Simulation summary

monoclinic HfO2 [P21/c], interstitial F, net spin 2 μB at charge +1 and 1 μB at charge 0, in a metastable form at charge 0 by HSE06 (remark: the same atoms are lower as another defect; such values missed their lab check) -> effective phonon energy (charge +1, along the +1/0 configuration coordinate) 27 meV, relaxation energy (charge 0, from the geometry of charge +1) 1.53 eV, Huang Rhys factor (charge 0, from the geometry of charge +1) 46, effective phonon energy (charge 0, along the +1/0 configuration coordinate) 29 meV, emission width at 0 K (electron capture at charge +1) 0.53 eV